Calculated properties

Within SevenNet-l3i5 (machine-learned potential), MgHg4Se2Te3 (I-4m2, No. 119) is found to have a bulk modulus B of 37 GPa.
Within PET-OMat-S (machine-learned potential), InGa2B3As6 (P3m1, No. 156) is found to have a bulk modulus B of 77 GPa.
intermetallic Zr3Ir (Pm-3n, No. 223) (lattice fixed to that of Nb3Ir) was studied in DFT-r2SCAN, where its bulk modulus B equals 249 GPa.
Within DFT-PBEsol, scandium copper phosphide (ScCu3P2) (P-3m1, No. 164) (lattice fixed to that of YCu3P2) is found to have a bulk modulus B of 97 GPa.